{"compound": "LiTlPbCl4", "space_group": "P21/m", "method": "r2SCAN shifted to the HSE06 gap with spin–orbit coupling", "refractive index at long wavelengths": 2.04, "electronic permittivity": 4.18, "refractive index at 589 nm": 2.13, "birefringence at long wavelengths": 0.112, "birefringence at 589 nm": 0.125, "Abbe number": 17}
{"compound": "C25H25BrO5", "space_group": "P1", "method": "r2SCAN+rVV10 shifted to the HSE06 gap", "refractive index at long wavelengths": 1.71, "electronic permittivity": 2.91, "refractive index at 589 nm": 1.75, "birefringence at long wavelengths": 0.186, "birefringence at 589 nm": 0.212, "Abbe number": 24}
{"compound": "β-quartz BeF2", "method": "r2SCAN shifted to the HSE06 gap", "refractive index at long wavelengths": 1.30, "electronic permittivity": 1.68, "refractive index at 589 nm": 1.30, "birefringence at long wavelengths": 0.001, "birefringence at 589 nm": 0.001, "Abbe number": 150, "experimental value": "BeF2 (amorphous): refractive index 1.275 (visible light, printed wavelength doubtful)"}
{"compound": "NbIBrCl2", "space_group": "Immm", "method": "r2SCAN+rVV10 shifted to the HSE06 gap", "refractive index at long wavelengths": 2.41, "electronic permittivity": 5.82, "refractive index at 589 nm": 2.70, "birefringence at long wavelengths": 0.280, "birefringence at 589 nm": 0.414, "onset of direct absorption at 1 per μm [eV]": 2.00}